a-SiO2 with 4.1 OH/nm², reaction O-H* + SiPh(OMe)3 → O-Si(OMe)3* + C6H6 (first ligand exchange), 1.45 nm² cell by r²SCAN+rVV10 (remark: one patch of a glass that a learned potential made) => bond distance of the new Si-O bond in the product state 1.61 Å